Computed values

formula, space group, system, functional, remark, result
CPbSSi, -, sheet, HSE06 hybrid DFT, doubtful, ionization potential 4.81 eV
In2Ga3N5, R3m, -, r2SCAN meta-GGA, -, cell parameter a 3.322 Å; c 41.07 Å; density ρ 6.459 g/cm3; ⟨dNN⟩ 1.995 Å; shortest Ga–neighbor distance in the first coordination shell 1.922 Å; distance from gallium to the furthest atom in its first coordination sphere 2.014 Å
As2CdO6, #162, "+1.5% biaxial strain in the (0001) plane, other dimensions held", DFT (PBEsol), without LO-TO splitting, highest Γ-point phonon frequency 704 cm^-1
AsFMo, #160, +2.25% uniaxial strain along [1-100], WC, -, calculated minimum direct band gap 1.280 eV